PET-OMat-S (machine-learned potential) predicts that ordered Hf₀.₇₅Zr₀.₂₅N (Pm3̄m) has an isotropic aggregate VS of 3.336 km/s and a Debye temperature (elastic) of 486.1 K. MACE-MPA-0 (machine-learned potential) gives Mo3Fe2CoB3 (Amm2) an isotropic aggregate VS of 3.668 km/s and a Debye temperature (elastic) of 564.0 K. PBEsol+D3 gives the lithium sodium silver oxide LiNa₂AgO₂ (C2/c) an isotropic aggregate VS of 2.017 km/s and a Debye temperature (elastic) of 279.8 K. SevenNet-0 (machine-learned potential) predicts that the manganese cobalt iron oxide MnCoFe₄O₈ (F4̄3m) has an isotropic aggregate VS of 2.890 km/s and a Debye temperature (elastic) of 427.6 K. PET-OMat-S (machine-learned potential) gives the yttrium aluminum indium nitride YAlIn₂N₄ (Cmmm) an isotropic aggregate VS of 3.515 km/s and a Debye temperature (elastic) of 506.2 K. DFT-LDA predicts that the cesium rubidium palladium chloride CsRbPdCl₆ (F4̄3m) has an isotropic aggregate VS of 1.706 km/s and a Debye temperature (elastic) of 192.8 K. GGA-PBEsol gives Sc5InN6 (C2/m) an isotropic aggregate VS of 5.337 km/s and a Debye temperature (elastic) of 779.9 K. GGA-PBEsol predicts that ordered Mg₃Sb₀.₅As₁.₅ (R3̄m) has an isotropic aggregate VS of 2.963 km/s and a Debye temperature (elastic) of 336.8 K. MACE-MPA-0 (machine-learned potential) predicts that La3Sc (Pm-3m) has an isotropic aggregate VS of 1.857 km/s and a Debye temperature (elastic) of 189.7 K. GGA-PBEsol gives ordered In₀.₆Al₀.₄P (I4̄m2) an isotropic aggregate VS of 3.045 km/s and a Debye temperature (elastic) of 354.4 K. GGA-PBE predicts that AgCu₃SO (R3m) has an isotropic aggregate VS of 1.230 km/s and a Debye temperature (elastic) of 161.2 K. In the lab, Co (Fm-3m) shows a Debye temperature of 410 K (cubic). In the lab, Co (P63/mmc) shows a transverse speed of sound of 3.04 km/s. GGA-PBEsol gives Co (Fm-3m) an isotropic aggregate VS of 3.577 km/s and a Debye temperature (elastic) of 543.6 K. DFT-LDA predicts that ordered BaI₀.₂₅Cl₁.₇₅ (Pm) has an isotropic aggregate VS of 1.834 km/s and a Debye temperature (elastic) of 201.2 K. MACE-MPA-0 (machine-learned potential) gives the tantalum zirconium niobium nitride Ta₃Zr₂NbN₃ (Cm) an isotropic aggregate VS of 2.841 km/s and a Debye temperature (elastic) of 390.4 K. MACE-MPA-0+D3(BJ) (machine-learned potential) predicts that ordered K₁.₅Na₁.₅SbO₄ (P2) has an isotropic aggregate VS of 2.277 km/s and a Debye temperature (elastic) of 310.3 K. GGA-PBEsol gives the lithium indium tungsten oxide LiInW₂O₆ (Fm3̄m) an isotropic aggregate VS of 3.430 km/s and a Debye temperature (elastic) of 499.3 K.